DFT results

| formula | space group | method | density of states within about 0.4 eV of the Fermi level [states/eV per atom] |
|---|---|---|---|
| Sr2SnSb2 | P4/mbm | DFT-PBEsol | 0.520 |
| Hf4SSe6Te | P3m1 | HSE06+D3(BJ) | 0.131 |